First-principles data

DFT (r2SCAN) gives an Au-on-Ir substitution in rhombohedral IrCo<sub>3</sub>Si<sub>4</sub> (space group No. 146) (1/4 substitution) a substitutional energy of 3.02 eV. r2SCAN+rVV10 gives an Ag-on-Hg substitution (site 1 of 2) in orthorhombic CdHg<sub>4</sub>Te<sub>5</sub> (space group No. 22) (1/12 substitution) (remark: doubtful: it includes the strain energy of another functional's geometry) a substitutional energy of 0.57 eV. PET-OMat-S (machine-learned potential) gives a Fe-on-Mo substitution in trigonal WMoS<sub>3</sub>Se (space group No. 156) (1/4 substitution) (remark: doubtful: it includes the strain energy of another functional's geometry) a substitutional energy of 2.53 eV. DFT (r2SCAN) predicts that a Pb-on-Al substitution (next to 9 Al and 5 Ru) in tetragonal Ru<sub>2</sub>Al<sub>3</sub> (space group No. 139) (1/15 substitution) (remark: doubtful: it includes the strain energy of another functional's geometry) has a substitutional energy of 3.17 eV. DFT-LDA gives S substituting for Te (site 2 of 3) in BiTe (space group P-3m1) (1 in 18) (remark: doubtful) a substitutional energy of -0.05 eV. DFT (r2SCAN) predicts that an As-on-Ge substitution in triclinic Si<sub>6</sub>C<sub>5</sub>Ge (space group No. 1) (1/4 substitution) (remark: doubtful: it includes the strain energy of another functional's geometry) has a substitutional energy of -0.04 eV. LAK predicts that I substituting for Se in CdHgSSe (space group P3m1) (1 in 9) (remark: doubtful: it includes the strain energy of another functional's geometry) has a substitutional energy of 0.36 eV. DFT (PBEsol) gives an In-on-Sn substitution in tetragonal SnSi<sub>3</sub> (space group No. 115) (1/8 substitution) (remark: doubtful: it includes the strain energy of another functional's geometry) a substitutional energy of 0.52 eV. MACE-MPA-0 (machine-learned potential) gives an Au-on-Zn substitution in monoclinic Ba<sub>2</sub>ZnSb<sub>2</sub> (space group No. 15) (1/6 substitution) a substitutional energy of 0.09 eV. PET-OMAD-S (machine-learned potential) predicts that a Sn-on-Al substitution in trigonal BaAlSiH (space group No. 156) (biaxially strained by +0.5% in the ordered crystal's own (0001) plane, 1 out of 9) has a substitutional energy of 0.51 eV. WC gives an As-on-Ge substitution (next to 4 Ge) in rhombohedral Ge<sub>3</sub>Si (space group No. 160) (1/21 substitution) (remark: doubtful: it includes the strain energy of another functional's geometry) a substitutional energy of 0.58 eV. DFT (PBEsol) gives an O-on-N substitution (next to 6 Zr) in cubic HfZr<sub>3</sub>N<sub>4</sub> (space group No. 221) (1/16 substitution) a substitutional energy of -1.41 eV.